DFT results

[DFT-r2SCAN] Ba2Pd4SnGe3 (P-4m2): 5p orbital population per Sn atom (occupied states) = 2.8, occupied Sn 5p band center relative to the Fermi level = -2.75 eV, 4s orbital population per Ge atom (occupied states) = 1.6, occupied Ge 4s band center relative to the Fermi level = -8.46 eV, 4p orbital population per Ge atom (occupied states) = 3.0, occupied Ge 4p band center relative to the Fermi level = -2.78 eV